Within HSE06@PBE, ordered Sn₀.₃₇₅Ge₀.₆₂₅S₀.₃₇₅Se₀.₆₂₅ in Pm, #6 is found to have a calculated band gap of 0.99 eV. Within MACE-MPA-0+D3(BJ) (machine-learned potential), Ga replacing Si (GaSi) in ZrSiC₂ in R3m, #160 (1 out of 7) is found to have a substitution energy of 0.51 eV. InGaMgO₄ in R3m, #160 was studied in PBE0@PBE, where its calculated band gap equals 4.12 eV. Within PBE+D3(BJ), S replacing P (SP) (site 2 of 3) in Zn₃PbSn₂P₆ in P4̄m2, #115 (1 out of 12) (remark: doubtful: it includes the strain energy of another functional's geometry) is found to have a substitution energy of -0.27 eV.